Computed values

According to optB88-vdW, a neutral Zr antisite on the Bi site in tetragonal HfZrBi (I4mm, tetragonal) (supercell size: 27 atoms, reference: pure elements) (remark: doubtful: it includes the strain energy of another functional's geometry) has an E_f of 1.14 eV.
According to DFT-HSE06, a neutral Ti vacancy in trigonal Ti6N (P-31m, trigonal) (28-atom supercell, N-rich conditions) (remark: doubtful: it includes the strain energy of another functional's geometry) has an E_f of 2.75 eV.
At the TM level, a neutral As vacancy (next to 2 Al and 2 Ga) in monoclinic Ga3AlPAs3 (Pc, monoclinic) (supercell size: 32 atoms, reference: pure elements) (remark: doubtful: it includes the strain energy of another functional's geometry) shows an E_f of 2.58 eV.
At the DFT-PBEsol level, a neutral Co vacancy in cubic CoZnSb (F-43m, cubic) (supercell size: 24 atoms, reference: pure elements) shows an E_f of 0.22 eV.